Calculated properties

1. the gas-phase oxidative addition IrCp + NH3 → IrH(NH2)Cp: ωB97X-D3(BJ) Hirshfeld partial charge on Ir in the reaction product 0.10 e